{"formula": "a-HfO2 slab with 6.7 surface OH per nm²", "case": "Hf(NO3)4 adsorbed on a full inhibitor layer of aniline (bound by aniline + OH* → C6H6N* + H2O; 4.2 per nm²), simulation cell cross-section 1.19 nm²", "xc": "optB88-vdW//r2SCAN+rVV10", "remark": "not checked against measurements; one patch of a glass that a learned potential made", "non-dissociative adsorption energy (negative if bound) [eV]": -0.69}